Simulation summary

Si(100)-(2×1) with the dangling bond of every dimer atom saturated by one H, S atom (in COS; bonded to C, and to Si of the surface) of reacted COS (inserted into a surface Si-Si bond), θ = 0.85 nm⁻²
functional: r²SCAN+rVV10
remark: other products may be lower
bond length S-C: 1.82 Å
bond length S-Si (to the surface): 2.16 Å
height above the adsorbate-free surface's top heavy atom: 1.9 Å